Crystal & Symmetry & Case & Functional & Distance between the slab's top and bottom atomic planes, not counting H [Å] & Closest contact distance among atoms other than hydrogen [Å] \\
\hline
(100)-oriented monoclinic Ge$_2$Si$_3$ surface & C2/m & 9.8-Å-thick slab passivated with hydrogen & PBEsol & 7.756 & 2.346 \\
(010)-oriented monoclinic Ge$_3$Sn surface & P2$_1$/m & 8.2-Å-thick slab passivated with hydrogen & PBEsol & 6.655 & 2.445 \\
hexagonal diamond Sn & P63/mmc & (10-10) surface, 12.0 Å film, hydrogen-capped & PBEsol & 9.196 & 2.811 \\
(10$\bar{1}$0)-oriented 2H-silicon carbide surface & - & 8.0-Å-thick slab passivated with hydrogen & PBEsol & 6.169 & 1.872 \\
(001)-oriented orthorhombic SnGe surface & Pmma & 18.5-Å-thick slab passivated with hydrogen & PBEsol & 16.64 & 2.536 \\
SnGe4Si & Imm2 & (100) surface, 4.1 Å film, hydrogen-capped & PBEsol & 2.111 & 2.381 \\
diamond cubic Si & Fd-3m & (110) surface, 15.5 Å film, hydrogen-capped & PBE & 13.50 & 2.356 \\
(010)-oriented orthorhombic SnSi$_2$ surface & Imm2 & 12.4-Å-thick slab passivated with hydrogen & PBE & 10.25 & 2.363 \\
(100)-oriented monoclinic GeSi$_3$ surface & C2 & 13.5-Å-thick slab passivated with hydrogen & PBE & 11.40 & 2.317 \\
(010)-oriented orthorhombic SnSi$_7$ surface & Cmm2 & 19.0-Å-thick slab passivated with hydrogen & PBEsol & 17.78 & 2.347 \\
(010)-oriented orthorhombic SiSn surface & Amm2 & 6.4-Å-thick slab passivated with hydrogen & PBE & 4.350 & 2.359 \\
(001)-oriented diamond-cubic germanium surface & Fd$\bar{3}$m & 10.1-Å-thick slab passivated with hydrogen & PBE & 8.502 & 2.468 \\
(100)-oriented tetragonal Si$_3$GeSn$_2$ surface & I$\bar{4}$m2 & 8.3-Å-thick slab passivated with hydrogen & PBEsol & 6.259 & 2.392 \\
(100)-oriented tetragonal Ge$_5$C surface & I$\bar{4}$m2 & 5.6-Å-thick slab passivated with hydrogen & PBEsol & 3.970 & 1.984 \\
(100)-oriented tetragonal SiGe surface & I$\bar{4}$m2 & 7.9-Å-thick slab passivated with hydrogen & PBEsol & 5.896 & 2.349 \\
(010)-oriented orthorhombic Ge$_3$Si surface & Imm2 & 13.1-Å-thick slab passivated with hydrogen & r2SCAN & 10.55 & 2.370 \\
(010)-oriented monoclinic SnGeSi surface & Cm & 4.2-Å-thick slab passivated with hydrogen & PBE & 2.522 & 2.405 \\
diamond (carbon) & - & (110) slab, 15.1-Å-thick slab passivated with hydrogen & PBEsol & 13.78 & 1.519 \\
SnSiGe2 & R3m & (11-20) surface, 8.2 Å film, hydrogen-capped & PBEsol & 6.414 & 2.397 \\
SnSi3 & R3m & (11-20) surface, 6.1 Å film, hydrogen-capped & PBE & 4.256 & 2.358 \\
(010)-oriented orthorhombic GeSi$_7$ surface & Cmm2 & 4.7-Å-thick slab passivated with hydrogen & PBE & 3.392 & 2.364 \\
GeSi2 & C2/c & (001) surface, 16.2 Å film, hydrogen-capped & PBE & 13.70 & 2.352 \\
(11$\bar{2}$0)-oriented trigonal SnSi$_2$Ge$_3$ surface & P3m1 & 8.1-Å-thick slab passivated with hydrogen & PBEsol & 6.451 & 2.391 \\
(100)-oriented tetragonal Ge$_5$Si surface & I$\bar{4}$m2 & 8.1-Å-thick slab passivated with hydrogen & PBE & 5.996 & 2.415 \\
(100)-oriented monoclinic SnGe$_2$ surface & C2/m & 18.9-Å-thick slab passivated with hydrogen & PBEsol & 16.65 & 2.445 \\